formula & space group & case & method & remark & result \\
\hline
reconstructed OH-terminated amorphous SiO$_{2}$ after addition of HCl at 0.7 per nm² & - & recoil ejection of H from the surface, kick along the outward normal to the H atom and not to its ligands, which has 1 H-Cl bond to the surface or its ligands and lies 0.71 Å below the highest atom, 1.45 nm² cell at 0 K & RPBE on r2SCAN geometries & not checked against measurements; a learned potential made the glass & E$_{removal}$ (neutral H to infinite separation, unrelaxed) 4.57 eV \\
surface formed when 6.8 Br atoms per nm² are added to clean Si(100) with p(2×2) dimer buckling & - & recoil ejection of SiBr from the surface, outward momentum normal to the surface imparted to the entire SiBr moiety, attached via 3 Si–Si bonds with its Si lying 2.10 Å beneath the topmost atom, 1.18 nm² simulation cell, 0 K & PBEsol on r2SCAN geometries & the same calculation in r2SCAN missed its lab check on differences between elements' cohesive energies & ΔE for removal of neutral SiBr to infinity (all atoms frozen) 6.11 eV \\
amorphous InZnO_x (In/Zn = 1/5) & - & Zn atom (bonded to 5 O; 3.48 Å from the defect) at interstitial H (charge +1; as a hydroxyl; nearest metals Zn at 2.4 Å, Zn at 2.4 Å, Zn at 2.5 Å, In at 2.7 Å and Zn at 2.7 Å) & r2SCAN & not checked against measurements; a learned potential made the glass; without the cell's charged background, about 0.2 eV higher per unit of positive charge; with the core hole its sign may differ & Zn 1s BE shift (initial state only) vs. mean Zn BE of the defect-free film -0.04 eV; Zn 1s BE shift (initial state only, same atom, defective minus pristine) 0.03 eV \\
clean ruthenium (0001) surface & - & ordered monolayer of the phosphonic acid C6H2F5O3P (R-PO(OH)2 → RPO3H* + ½ H2, R = pentafluorophenyl), grafting density 3.17 molecules/nm², 2 per simulation cell & rev-vdW-DF2 & this kind of calculation missed its lab check & z$_{max}$(molecules) − z$_{max}$(uncoated surface), excluding H atoms 8.7 angstrom \\
a bilayer of PtSSe (Se-Pt-S from the bottom) on H-MoTe2 midway between AbA BcA and AbA CaB stacking & - & sites lettered from the bottom, anions in capitals, strained to a common lattice & HSE06-D3(BJ) on r2SCAN+rVV10 geometries & not checked against measurements & dipole potential step (upper vacuum relative to lower vacuum) -855.8 mV \\
GaAs & F$\bar{4}$3m, no. 216 & Ge substituting for Ga at the As core of a 90° Shockley partial, Burgers vector 1/6⟨112⟩, line along ⟨110⟩, glide plane (111), core structure: glide set, with the double-period reconstruction, one defect per 16.0 Å of line & r2SCAN & this method missed its lab check in Si; includes the potential of a charged line, which depends on the cell & dislocation binding energy for a Fermi level 0.2 eV above the valence band maximum, positive if attractive -0.04 eV; dislocation binding energy for a Fermi level 0.82 eV above the valence band maximum, positive if attractive 1.38 eV \\
β-Si$_{3}$N$_{4}$ & - & technetium atom occupying a silicon lattice site, N↑ − N↓ equivalent to 2 μB at q = +1 and 1 μB at q = 0 & HSE06 & - & donor level (0/+) above E$_{v}$ 1.67 eV; donor level (0/+) below E$_{c}$ 4.09 eV \\
the first transition state in the aqueous cleavage of the Si-O bond of Si(OSiH3)F2-OSiH3 (a cluster model of SiO2) by water & - & 6 further explicit waters, in pure water, associative path; at this point: Si-O forms & ωB97M-V/SMD//B3LYP-D4 & - & Wiberg bond order between the central Si and the leaving O 0.74; IAO charge on the central Si atom 2.01 e; IAO atomic charge on the departing O atom -1.02 e; Wiberg bond index of the forming Si–O bond 0.22 \\
the aqueous cleavage of the Ge-O bond of Ge(OH)3-OGe(OH)3 (a cluster model of GeO2) by acid hydrolysis with H3O⁺ & - & 1 further explicit water, etchant at 1 mol/L, associative path & PBE0-D3(BJ)/SMD//B3LYP-D4 & this method missed its lab check; with so few waters the separated reactants lie too high, so the etchant seems too reactive & G(reactant complex) − G(separated reactants) at 25 °C 11.0 kJ/mol; Gibbs free energy change at 25 °C from the separated reactants to transition state 1 (Ge-O bond-forming step) 30.5 kJ/mol; ΔG(INT1, adduct) at 25 °C relative to separated reactants 29.1 kJ/mol; TS2 free energy referenced to the free reactants (H-transfer step, T = 25 °C) 46.8 kJ/mol; free energy of intermediate 2 (an adduct) with respect to the isolated reactants at 25 °C 39.6 kJ/mol; TS3 free energy vs. free reactants (H transfer with Ge-O bond rupture, 25 °C) 51.5 kJ/mol \\
2H-WSe2 & P63/mmc & O on Se's site next to a vacancy of W, 2H polytype, at the measured lattice, charge -3, Cs symmetry, local vibrational mode: the 3rd highest of 4 & r2SCAN & may lie within the host's longitudinal optical band & harmonic frequency 328 cm^-1 \\
an Al vacancy near the interface of pseudomorphic Al0.5Ga0.5N on GaN(0001) & - & 6.0 Å into the Al0.5Ga0.5N from interface 2, the N face, (000-1), of GaN against Al0.5Ga0.5N, at a site bonded to 4 N & HSE06 & one site in one model; the defect moves or rebonds away from this site; not converged with the cell's size; this method missed its lab check & disproportionation energy U_eff for 2 D^q → D^(q+1) + D^(q−1), q = +3 1.04 eV \\
HfZrO4 & Pc & F on O's site next to Sr on Hf's site, polar orthorhombic phase, Hf and Zr in alternate (001) planes, charge -1, on the O site with 2 Hf at 2.04 to 2.13 Å and 1 Zr at 2.17 Å, atom: Zr with 6 O at 2.03 to 2.32 Å and 1 F at 2.15 Å, 2.1 Å from the defect & HSE06 ΔSCF on r2SCAN geometries & such values missed their lab check, which had only other elements & Zr 3d binding energy shift with respect to the pristine bulk 0.02 eV \\